Relaxed structures from a DFT study of an ordered monolayer of the alkene C10H20 (Si-H* + R-CH=CH2 → Si-CH2CH2R*, R = octyl) on Si(110), with one H on each top Si atom

They can include metastable forms, forms that only their symmetry keeps from distorting, and reference structures, such as a clean host or a free molecule. Many lattices were held, and may come from another functional. Learned potentials proposed many of the starting structures, and made any amorphous part.

A slab (20 C, 48 H and 20 Si atoms), relaxed in rev-vdW-DF2 with the first 8 atoms held:
88
Lattice="-3.8437 5.4358 0 -3.8437 -5.4358 0 0 0 42" pbc="T T F"
H -3.844 -4.562 1
H -5.766 -2.233 1
H -1.922 -2.233 1
H -3.844 0.874 1
Si -5.766 -1.359 2.214
Si -1.922 -1.359 2.214
Si -3.844 0 2.214
Si 0 0 2.214
Si -3.843 -4.082 4.146
Si -1.922 -2.718 4.136
Si -3.843 1.355 4.143
Si -1.921 2.717 4.134
Si -5.762 -1.362 6.055
Si -1.921 -1.361 6.059
Si -7.685 -0.002 6.081
Si -3.842 0.001 6.077
Si -3.841 -4.084 8.02
Si -3.842 1.358 8.012
Si -5.766 2.712 7.978
Si -1.918 2.71 7.972
Si -5.745 -1.334 9.856
Si -1.912 -1.33 9.863
Si -3.836 0.014 9.949
Si -7.677 0.002 9.959
H -5.694 -2.205 11.084
H -1.903 -2.188 11.1
H -3.197 1.867 11.484
C -3.857 -4.506 11.635
H -3.169 -3.645 11.578
C -3.869 0.998 11.592
H -4.881 1.42 11.719
H -1.019 1.359 11.787
H -6.356 -0.47 12.617
H -2.507 -0.314 12.676
C -7.32 0.032 12.819
C -3.474 0.197 12.839
H -4.213 4.647 12.933
H -4.205 -0.614 13.027
H -2.599 1.874 13.88
H -6.444 1.604 14.011
C -3.354 -4.635 14.136
C -3.353 1.086 14.081
H -4.305 1.623 14.251
H -4.305 -4.117 14.359
H -5.905 -0.681 15.038
H -2.069 -0.304 15.127
C -6.802 -0.091 15.313
C -2.963 0.313 15.34
H -3.757 4.599 15.499
H -3.767 -0.404 15.595
H -1.857 1.911 16.294
H -5.7 1.412 16.404
C -2.679 1.21 16.545
C -6.52 0.693 16.594
H -3.56 1.849 16.749
H -3.559 -4.127 16.851
H -5.295 -0.834 17.522
H -1.456 -0.237 17.587
C -6.154 -0.187 17.789
C -2.314 0.427 17.806
H -6.99 -0.881 18.01
H -3.151 -0.247 18.074
H -4.975 -3.453 18.737
H -4.963 1.295 18.824
C -5.813 0.619 19.043
C -1.976 1.316 19.001
H -2.829 1.99 19.214
H -6.663 1.282 19.295
H -4.631 -0.925 19.997
H -0.775 -0.145 20.055
C -5.474 -0.252 20.252
C -1.628 0.528 20.264
H -6.329 -0.921 20.474
H -2.474 -0.135 20.528
H -4.269 -3.375 21.195
H -4.261 1.208 21.286
C -5.122 0.55 21.506
C -1.289 1.421 21.458
H -2.129 2.117 21.642
H -5.96 1.225 21.756
H -3.958 -1.016 22.485
H -0.163 -0.081 22.57
C -4.8 -0.339 22.707
C -0.985 0.635 22.732
H -5.664 -0.971 22.975
H -1.864 0.058 23.059
H -4.536 -4.136 23.56
H -4.532 0.255 23.595

A slab (20 C, 48 H and 20 Si atoms), relaxed in rev-vdW-DF2 with the first 8 atoms held:
88
Lattice="7.6873 0 0 0 5.4358 0 0 0 42" pbc="T T F"
H 0 0.874 1
H 3.844 0.874 1
H 1.922 3.203 1
H 5.766 3.203 1
Si 0 0 2.214
Si 3.844 0 2.214
Si 1.922 4.077 2.214
Si 5.766 4.077 2.214
Si 3.851 1.358 4.134
Si 1.92 2.718 4.132
Si 5.773 2.722 4.147
Si -0.001 1.352 4.152
Si 1.914 4.088 6.044
Si 3.859 5.423 6.048
Si 7.68 0.014 6.104
Si 5.781 4.061 6.091
Si 3.857 1.371 7.942
Si 1.922 2.698 7.932
Si 0.002 1.343 8.071
Si 5.776 2.735 8.053
Si 3.826 0.017 9.842
Si 1.945 4.046 9.828
Si 5.746 4.114 9.986
Si 0.033 5.392 10.009
H 3.736 0.928 11.042
H 2.026 3.123 11.019
H 5.452 2.13 11.479
H 0.465 1.839 11.608
C 0.175 0.784 11.747
C 5.673 3.193 11.67
H 6.694 3.229 12.085
H 6.854 0.793 12.198
H 2.168 0.115 12.292
H 3.651 3.548 12.359
C 1.153 0.127 12.726
C 4.682 3.72 12.714
H 4.786 4.817 12.833
H 0.883 4.503 12.894
H 1.448 1.92 13.904
H 4.974 1.96 13.951
C 1.222 0.848 14.076
C 4.87 3.056 14.086
H 7.003 3.443 14.29
H 3.268 0.31 14.484
H 0.231 0.812 14.57
H 3.959 3.206 14.696
C 6.069 3.598 14.864
C 2.286 0.245 14.991
H 5.953 4.696 14.968
H 2.083 4.599 15.121
H 6.425 1.896 16.157
H 2.545 1.995 16.24
C 6.227 2.982 16.253
C 2.392 0.904 16.365
H 0.611 3.543 16.535
H 4.484 0.441 16.653
H 5.268 3.071 16.801
H 1.434 0.786 16.907
C 7.337 3.632 17.077
C 3.531 0.33 17.207
H 7.134 4.719 17.162
H 3.377 4.675 17.331
H 0.013 1.954 18.394
H 3.834 2.068 18.461
C 7.485 3.038 18.475
C 3.667 0.979 18.583
H 1.854 3.64 18.776
H 5.753 0.474 18.869
H 6.517 3.118 19.007
H 2.711 0.876 19.131
C 0.887 3.708 19.311
C 4.797 0.386 19.423
H 0.665 4.79 19.401
H 4.621 4.736 19.555
H 1.287 2.029 20.605
H 5.166 2.119 20.661
C 1.038 3.102 20.706
C 4.947 1.042 20.796
H 7.015 0.435 21.129
H 3.087 3.758 21.053
H 0.064 3.14 21.228
H 3.981 0.992 21.33
C 6.04 0.394 21.643
C 2.104 3.797 21.55
H 1.853 4.86 21.708
H 5.81 4.768 21.835
H 2.21 3.327 22.54
H 6.156 0.893 22.618

A slab (20 C, 48 H and 20 Si atoms), relaxed in rev-vdW-DF2 with the first 8 atoms held:
88
Lattice="7.6873 0 0 0 5.4358 0 0 0 42" pbc="T T F"
H 0 0.874 1
H 3.844 0.874 1
H 1.922 3.203 1
H 5.766 3.203 1
Si 0 0 2.214
Si 3.844 0 2.214
Si 1.922 4.077 2.214
Si 5.766 4.077 2.214
Si 0.004 1.357 4.135
Si 3.839 1.356 4.148
Si 1.925 2.724 4.149
Si 5.762 2.72 4.137
Si 0.011 5.421 6.048
Si 3.829 0.02 6.096
Si 1.936 4.061 6.098
Si 5.747 4.09 6.055
Si 0.004 1.391 7.924
Si 5.751 2.699 7.948
Si 3.837 1.328 8.072
Si 1.93 2.737 8.066
Si 7.655 0.048 9.817
Si 5.806 4.048 9.851
Si 1.867 4.134 9.992
Si 3.876 5.37 10.007
H 7.559 0.939 11.029
H 5.952 3.181 11.079
H 4.356 1.913 11.409
H 1.132 2.358 11.621
C 4.026 0.891 11.663
C 1.72 3.287 11.702
H 2.747 2.987 11.954
H 3.008 0.988 12.072
H 5.987 0.284 12.387
H 1.453 5.225 12.703
C 4.953 0.362 12.766
H 0.093 4.122 12.905
C 1.198 4.16 12.861
H 4.66 4.777 13.08
H 5.068 2.348 13.591
C 4.935 1.314 13.97
H 2.908 3.591 14.016
C 1.821 3.714 14.189
H 3.932 1.29 14.441
H 7.002 1.062 14.54
H 1.449 2.705 14.459
H 1.755 0.284 14.99
C 6.007 1.053 15.027
C 1.644 4.68 15.361
H 5.884 0.038 15.455
H 6.07 3.103 15.706
H 0.623 4.612 15.779
H 3.691 4.447 15.984
C 5.984 2.092 16.153
C 2.686 4.437 16.452
H 0.388 1.934 16.684
H 4.997 2.066 16.656
H 2.56 3.416 16.867
H 2.743 1.04 17.161
C 7.091 1.908 17.191
C 2.666 0.02 17.588
H 7.009 0.898 17.639
H 7.159 3.967 17.856
H 4.77 5.273 18.039
H 1.694 5.419 18.115
C 7.068 2.957 18.305
C 3.806 5.241 18.582
H 1.472 2.782 18.84
H 6.082 2.939 18.808
H 3.733 4.219 19.005
H 3.893 1.844 19.294
C 0.486 2.764 19.344
C 3.838 0.823 19.72
H 0.396 1.753 19.789
H 0.57 4.815 20.02
H 5.955 0.649 20.099
H 2.887 0.781 20.286
C 0.469 3.806 20.462
C 5.011 0.608 20.674
H 2.569 3.624 21.034
H 7.171 3.791 20.96
H 4.955 5.021 21.09
H 5.121 2.651 21.43
C 1.571 3.588 21.499
C 5.059 1.62 21.817
H 1.468 2.602 21.982
H 1.541 4.353 22.291
H 4.153 1.557 22.442
H 5.931 1.455 22.47

A slab (20 C, 52 H and 30 Si atoms), relaxed in rev-vdW-DF2 with the first 12 atoms held:
102
Lattice="-7.6873 5.4358 0 -3.8437 -5.4358 0 0 0 42" pbc="T T F"
H -3.844 -4.562 1
H -5.766 -2.233 1
H -1.922 -2.233 1
H -7.687 0.874 1
H -3.844 0.874 1
H -5.766 3.203 1
Si -5.766 -1.359 2.214
Si -1.922 -1.359 2.214
Si -7.687 0 2.214
Si -3.844 0 2.214
Si 0 0 2.214
Si -5.766 4.077 2.214
Si -3.846 -4.08 4.14
Si -5.764 -2.712 4.145
Si -1.923 -2.72 4.137
Si -7.688 1.354 4.139
Si -3.843 1.361 4.136
Si -5.768 2.721 4.14
Si -5.762 -1.357 6.077
Si -1.926 -1.365 6.063
Si -7.69 -0.005 6.065
Si -3.84 0.005 6.059
Si -0.008 0.003 6.07
Si -5.772 4.076 6.069
Si -3.859 -4.079 8.002
Si -5.767 -2.689 8.026
Si -7.69 1.352 7.989
Si -3.833 1.374 7.975
Si -9.615 2.706 7.985
Si -5.768 2.711 7.99
Si -1.941 -1.37 9.902
Si -7.736 -0.018 9.902
Si -3.852 -0.007 9.87
Si -5.776 4.032 9.93
Si -7.683 5.384 9.892
Si -5.779 -1.331 9.968
H -3.796 -4.651 11.143
H -1.961 -2.261 11.122
H -3.811 0.841 11.111
H -7.842 0.852 11.133
H -6.114 1.976 11.29
H -4.613 -2.88 11.448
C -5.735 2.984 11.529
H -6.346 -3.156 11.588
C -5.581 -2.361 11.559
H -4.672 2.854 11.79
H -7.548 3.794 12.428
C -6.513 3.546 12.728
C -5.598 -1.578 12.878
H -4.861 -0.751 12.851
H -6.588 -1.099 13.013
H -9.896 -0.94 13.064
H -3.476 -3.35 13.249
H -7.12 1.647 13.57
H -4.615 1.666 13.587
C -6.566 2.55 13.896
H -5.953 -3.389 13.992
C -5.306 -2.494 14.075
C -3.848 -2.947 14.211
H -3.21 -2.071 14.445
C -5.188 2.136 14.409
H -9.435 0.648 14.711
H -7.154 2.989 14.725
H -4.616 3.04 14.699
H -4.256 -4.917 14.996
H -5.606 -1.99 15.013
H -3.332 0.239 15.121
C -3.691 -4.013 15.298
H -5.845 0.28 15.297
C -9.937 1.028 15.623
C -5.231 1.156 15.579
H -9.367 1.928 15.929
C -3.836 0.692 15.998
H -4.178 -3.655 16.227
H -7.92 -0.86 16.273
H -3.225 1.573 16.272
H -5.747 1.621 16.441
H -6.587 4.513 16.416
H -1.898 -1.141 16.606
C -9.867 -0.023 16.733
H -4.43 -1.193 16.877
C -8.454 -0.433 17.144
C -3.819 -0.311 17.149
H -7.879 0.466 17.439
C -2.408 -0.768 17.517
H -10.401 0.364 17.624
H -6.465 -2.28 17.879
H -1.815 0.104 17.856
H -4.307 0.135 18.038
H -8.105 2.782 18.039
H -5.166 3.096 17.999
H -2.957 -2.729 18.237
C -8.437 -1.441 18.295
C -2.373 -1.858 18.588
C -7.027 -1.847 18.723
C -8.638 3.138 18.937
H -6.457 -0.975 19.085
H -8.977 -1.011 19.159
H -8.053 3.976 19.352
H -7.046 -2.595 19.531
H -2.885 -1.494 19.498
H -8.63 2.322 19.677

A slab (20 C, 52 H and 30 Si atoms), relaxed in rev-vdW-DF2 with the first 12 atoms held:
102
Lattice="11.531 0 0 0 5.4358 0 0 0 42" pbc="T T F"
H 0 0.874 1
H 3.844 0.874 1
H 7.687 0.874 1
H 1.922 3.203 1
H 5.766 3.203 1
H 9.609 3.203 1
Si 0 0 2.214
Si 3.844 0 2.214
Si 7.687 0 2.214
Si 1.922 4.077 2.214
Si 5.766 4.077 2.214
Si 9.609 4.077 2.214
Si 0.001 1.356 4.141
Si 3.845 1.356 4.141
Si 7.69 1.356 4.147
Si 1.922 2.72 4.148
Si 5.766 2.719 4.137
Si 9.613 2.721 4.14
Si 0.009 0.006 6.073
Si 3.843 0.002 6.07
Si 1.924 4.076 6.08
Si 5.769 4.074 6.064
Si 9.616 4.072 6.07
Si 7.692 5.43 6.073
Si 7.687 1.319 8.024
Si 0.02 1.374 7.998
Si 3.836 1.376 7.987
Si 5.777 2.695 7.973
Si 9.604 2.699 7.988
Si 1.929 2.764 8.042
Si 3.872 0.011 9.895
Si 5.759 4.056 9.876
Si 9.62 4.082 9.887
Si 0.003 5.432 9.904
Si 1.951 4.103 10.013
Si 7.674 5.406 9.978
H 3.981 0.858 11.14
H 11.417 0.891 11.112
H 5.666 3.19 11.108
H 9.706 3.195 11.103
H 1.861 1.972 11.266
H 8.032 2.026 11.321
C 7.618 1.036 11.572
C 2.034 3.012 11.593
H 6.554 1.206 11.821
H 3.075 3.038 11.968
H 0.043 3.547 12.3
H 9.437 0.31 12.496
H 7.717 3.842 12.467
C 1.045 3.338 12.722
C 8.374 0.452 12.773
H 0.721 1.252 13.113
H 1.351 4.261 13.252
C 7.803 4.568 13.298
H 5.692 5.114 13.308
H 8.372 1.196 13.593
C 0.906 2.169 13.705
H 5.763 2.657 13.702
H 8.524 4.122 14.009
C 6.449 4.693 13.999
H 1.862 2.002 14.237
H 10.395 2.695 14.165
C 5.952 3.354 14.544
H 10.703 0.256 14.624
C 11.29 2.327 14.707
H 3.858 3.864 14.814
H 6.542 5.419 14.831
H 6.763 2.888 15.141
H 4.054 1.401 15.229
C 10.932 1.012 15.401
C 4.7 3.461 15.414
H 0.003 3.103 15.458
H 8.886 1.572 15.818
H 0.282 0.621 15.946
C 4.293 2.124 16.035
H 9.125 4.503 16.083
H 4.881 4.198 16.22
C 9.741 1.116 16.355
H 2.248 2.682 16.502
H 5.167 1.699 16.569
H 2.416 0.187 16.74
C 9.308 5.199 16.923
C 3.117 2.216 17.008
H 7.237 0.311 17.228
H 9.982 1.813 17.182
H 7.396 3.244 17.384
H 10.143 4.758 17.502
C 2.706 0.855 17.574
H 3.385 2.894 17.842
C 8.054 5.259 17.797
H 3.586 0.379 18.047
H 0.675 1.413 18.152
C 7.585 3.881 18.268
C 1.57 0.942 18.592
H 5.493 4.407 18.589
H 8.241 0.472 18.675
H 8.404 3.39 18.828
H 1.278 5.381 18.961
C 6.328 3.936 19.136
H 6 2.929 19.441
H 1.867 1.551 19.463
H 6.499 4.528 20.051

A slab (20 C, 52 H and 30 Si atoms), relaxed in rev-vdW-DF2 with the first 12 atoms held:
102
Lattice="11.531 0 0 0 5.4358 0 0 0 42" pbc="T T F"
H 0 0.874 1
H 3.844 0.874 1
H 7.687 0.874 1
H 1.922 3.203 1
H 5.766 3.203 1
H 9.609 3.203 1
Si 0 0 2.214
Si 3.844 0 2.214
Si 7.687 0 2.214
Si 1.922 4.077 2.214
Si 5.766 4.077 2.214
Si 9.609 4.077 2.214
Si 11.528 1.361 4.131
Si 1.928 2.714 4.127
Si 5.767 2.725 4.145
Si 9.6 2.718 4.138
Si 3.853 1.353 4.151
Si 7.68 1.351 4.15
Si 1.932 4.087 6.033
Si 11.525 5.429 6.045
Si 3.856 0.004 6.093
Si 7.679 0.008 6.096
Si 5.768 4.061 6.09
Si 9.595 4.078 6.06
Si 11.529 1.382 7.939
Si 1.93 2.714 7.93
Si 5.763 2.706 8.03
Si 9.602 2.731 7.989
Si 3.838 1.337 8.052
Si 7.692 1.341 8.054
Si 1.898 4.07 9.831
Si 0.024 0.039 9.85
Si 5.764 4.107 9.929
Si 9.65 4.111 9.899
Si 7.703 0.003 10.018
Si 3.81 5.425 10.014
H 1.755 3.133 11.001
H 0.069 0.929 11.068
H 9.805 3.227 11.111
H 5.773 3.239 11.163
H 7.983 2.102 11.318
C 7.727 1.073 11.619
H 2.887 1.665 11.627
C 3.744 0.969 11.663
H 4.645 1.606 11.692
H 6.698 1.123 12.015
H 9.711 0.494 12.285
H 1.709 4.72 12.4
H 7.973 3.984 12.592
C 8.696 0.593 12.711
H 4.264 4.606 12.801
C 3.652 0.087 12.924
C 2.223 5.116 13.291
C 8.277 4.709 13.371
H 8.775 1.376 13.491
H 1.648 0.579 13.589
H 0.519 2.893 13.612
H 4.099 0.628 13.781
H 9.151 4.254 13.875
H 6.297 5.407 13.924
H 6.166 2.954 14.103
H 2.908 3.266 14.167
C 2.165 4.059 14.393
C 7.143 4.864 14.383
C 0.792 3.404 14.558
H 0.021 4.182 14.715
H 10.833 1.044 14.877
C 6.641 3.527 14.927
H 7.49 0.063 15.219
H 7.504 2.916 15.26
H 2.483 4.502 15.358
H 1.611 1.701 15.603
H 4.518 1.878 15.691
C 0.761 2.403 15.713
C 10.997 1.598 15.822
H 4.838 4.36 15.788
H 10.135 2.287 15.923
C 5.654 3.674 16.085
H 9.565 4.663 16.188
C 5.055 2.345 16.541
H 0.941 2.94 16.664
H 5.872 1.642 16.801
H 6.166 4.162 16.937
H 0.343 5.371 16.896
C 11.007 0.618 16.997
C 9.727 5.229 17.124
H 8.863 0.479 17.22
H 2.951 0.698 17.283
H 3.291 3.186 17.471
C 4.099 2.472 17.726
H 11.174 1.176 17.938
C 3.479 1.14 18.15
H 10.596 3.561 18.229
C 9.751 4.264 18.309
H 4.285 0.427 18.406
H 8.825 3.67 18.369
H 4.635 2.918 18.587
H 1.7 1.982 19.09
C 2.513 1.275 19.325
H 9.864 4.81 19.26
H 2.051 0.31 19.586
H 3.031 1.653 20.222
